Simulation summary

- ordered W0.5Mo0.5N (space group #38): PET-OMat-S (machine-learned potential) G_VRH 133.8 GPa, polycrystalline Young's modulus (Hill) 357.0 GPa, νH 0.334, speed of sound (longitudinal, polycrystalline) 6.565 km/s, polycrystalline transverse sound velocity 3.279 km/s, Debye temperature from elastic constants 503.9 K
- Rh5Cd (space group P4/mmm): PBEsol compression modulus 236 GPa
- Sn2S2SeTe (space group #156): rVV10 elastic stiffness coefficient c33 32.98 GPa, elastic stiffness coefficient c44 7.78 GPa, νH 0.320
- AgInSn2 (space group #123): r²SCAN volume 24.3 A^3/atom
- Hf4RhIn (space group #123): SG4 heat of formation -0.41 eV/atom
- Mg2CdHgZn2Te6 (space group P2): AM05 volume 28.6 A^3/atom
- ordered HgS0.8Se0.2 (space group #160): PBEsol compression modulus 58 GPa
- InCuHfSe3 (space group #63): PBEsol volume 21.9 A^3/atom
- ordered Zn0.5Hg0.5Te (space group #156), (11-20) plane strained biaxially by -3%: r²SCAN elastic strain energy 13.03 meV per atom, average in-plane stress (tensile positive) -2.058 GPa
- La2YCu3O6 (space group #12): r²SCAN density 5.280 g cm⁻³, average nearest-neighbour interatomic distance 1.947 Å, lattice parameter a 6.481 Å, unit cell dimension b 11.23 Å, c lattice constant 6.047 Å, β (conventional cell) 110.9 °
- ordered Hf0.5Ti0.5Ir (space group #74): PET-OMat-S (machine-learned potential) polycrystalline transverse sound velocity 1.853 km/s, Debye temperature from elastic constants 245.1 K
- diindium trisulfide (In2S3) (space group #60): GLLB-SC theoretical lowest direct band-gap energy E_dir 1.595 eV [measured: In2S3 (β, I41/amd): smallest direct gap 2.03 eV (300 K, optical)]
- RbNaTeCl6 (space group #149), uniaxial [1-100] strain of -1.2%: DD-RSH-CAM theoretical lowest direct band-gap energy E_dir 5.513 eV
- half-Heusler ZrCoBi: PET-OMat-S (machine-learned potential) volume 20.1 A^3/atom
- CsKH2S2 (space group Pm), -2% biaxial strain in the (100) plane: PBEsol theoretical lowest direct band-gap energy E_dir 2.972 eV
- Hf3TeSe2H3I3 (space group #8): HSEsol theoretical band gap 2.27 eV
- Ta2TiMoP4 (space group #156): HSE06 theoretical band gap 0.00 eV
- ZrInSi2 (space group #123): HSE06 density of electronic states g(E) within roughly 0.2 eV on either side of the Fermi level 0.495 states/eV per atom, elastic stiffness coefficient c11 96.21 GPa, elastic stiffness coefficient c12 124.3 GPa, elastic stiffness coefficient c13 87.93 GPa, elastic stiffness coefficient c33 171.5 GPa, elastic stiffness coefficient c44 56.34 GPa
- Ga2AlAs3 (space group I-4m2), +2% biaxial strain in the (001) plane, other dimensions held: HSE06 theoretical band gap 1.38 eV
- TaNbV3 (space group #8), under an applied pressure of 9 GPa: r²SCAN lowest optical-branch frequency at the BZ center (negative for an imaginary mode) 136.9 cm^-1
- Ti2MoVN4 (space group #156), cell parameters taken from Cr2MoVN4: TM density of electronic states g(E) within roughly 0.2 eV on either side of the Fermi level 0.625 states/eV per atom
- Ca2Sn (space group Fm-3m), on the lattice of Ca2Ge: HSE06 lowest optical-branch frequency at the BZ center (negative for an imaginary mode) 182.9 cm^-1
- cubic perovskite potassium metatantalate, relaxed from Pm-3m: LDA (remark: without LO-TO splitting) ω_max(Γ) 564 cm^-1 [measured: highest zone-centre phonon 838 cm⁻¹ (cubic perovskite, 295 K, infrared reflectance)]
- TiAuIn (space group #216): HSE06 theoretical band gap 0.72 eV